loss of one I atom from adsorbed SiClI₃ to the surface, forming SiClI₂* and I*, on Si-terminated TaSi₂(101̄2) / harmonic transition-state theory on RPBE//rev-vdW-DF2 / log10 of the reactive sticking coefficient at 300 °C -10.0
Rh thermal ALD process Rh(CH₂CHCH₂)(CO)₂/NH₃/H₂ on Rh(111), doses: 10 Pa for 2 s then 100 Pa for 10 s then 100 Pa for 10 s, with 5 s purges / a mean-field microkinetic model on r2SCAN+rVV10//rev-vdW-DF2 (worse than guessing on published processes) (remark: this model missed its lab check; the model has no sink for the precursor's carbon, so any that stays limits growth; no sign that the precursor is stable; the slab's lower magnetic state isn't used) / ALD process window, max. temperature (50–400 °C scanned) 250 °C
2L SnSe₂ with antiparallel AbC-AcB stacking order, registry given bottom first, anions in caps, symmetric dual-gate FET doping, electronic T = 300 K, frozen ions, top-minus-bottom vacuum offset with both sides extrapolated to the slab center (halfway between the outermost atoms) / rev-vdW-DF2 (remark: the same calculation in r2SCAN+rVV10 missed its lab check) / ΔV at nh = 3×10¹³ cm⁻² 13.5 mV / ΔV at nh = 1×10¹³ cm⁻² 22.9 mV / ΔV at nh = 0.3×10¹³ cm⁻² 28.6 mV / potential step ΔV at zero doping 31.7 mV / potential step at an electron density of 0.3×10¹³ cm⁻² 26.8 mV / potential step at an electron density of 1×10¹³ cm⁻² 16.4 mV
β-Si₃N₄ (P6₃/m), silicon vacancy (V_Si), charge -1, spin 1/2, about C1 symmetry, nucleus: N with 2 Si at 1.69 Å, with the most spin / DFT-HSE06 / isotropic hyperfine parameter A_iso of ¹⁴N 33.0 MHz / nitrogen-14 anisotropic hyperfine parameter (A∥ − a)/2 36.9 MHz / quadrupolar coupling constant CQ for nitrogen-14 5.43 MHz / electric field gradient asymmetry parameter 0.60 / spin-up minus spin-down electron count in the atom's Voronoi cell 0.797 electrons / site-projected net spin of s character (PAW sphere) 0.022 electrons
YRuB₂ (Pnma), r2SCAN-relaxed structure, b < a < c / HSE06 + Boltzmann transport with a constant mean free path (remark: the same calculation in r2SCAN missed its lab check) / Hall carrier density at 295 K from the absolute value of the average Hall coefficient 1.08 ×10²² cm⁻³ / ratio of Hall mobility to mean free path (in nm) at 295 K 2.32 cm²/Vs
Ta at the Σ11 (113)[1-10] symmetric tilt grain boundary in fcc Ir, one solute atom per 0.86 nm² / DFT-r2SCAN (remark: not checked against measurements) / segregation energy to the free surface, referenced to a substitutional solute in bulk Ir, without solute migration to another surface site after cleavage (negative favours segregation) 0.63 eV
amorphous indium gallium oxide with an atomic In:Ga ratio of 1:1, O atom (bonded to 3 In and 1 Ga; 3.70 Å from the defect) at interstitial H (charge +1; as a hydroxyl; nearest metals Ga at 2.4 Å, Ga at 2.5 Å, In at 2.5 Å, In at 2.6 Å and Ga at 3.1 Å) / DFT-r2SCAN (remark: such values missed their lab check; a learned potential made the glass) / oxygen-17 quadrupolar coupling C_Q 1.93 MHz / quadrupolar asymmetry parameter ηQ 0.64
gas-phase oxidative addition IrCp(CO) + HCl → IrHCpCl(CO) / r2SCAN-D4//ωB97X-D3(BJ) (remark: the same calculation in ωB97M-V missed its lab check on transition metals' reaction enthalpies; strong spin-orbit coupling is left out) / enthalpy of reaction at 298 K -230.3 kJ mol⁻¹